DFT results

1. clean β-Si₃N₄(0001) surface, surface Si atom (bonded to 3 N, and to F of the adsorbate; 0.2 Å below the adsorbate-free surface's top heavy atom; one of 3 alike) beside reacted ClF3 (split into Cl (on N) and 3 × F (on Si)), at a coverage of 0.67/nm²: r²SCAN+rVV10 (remark: the surface is metastable, as it has a lower form; other products may be lower) length of the shortest silicon–nitrogen bond 1.68 Å, maximum Si–N bond length 1.77 Å, bond length between surface Si and adsorbate F 1.57 Å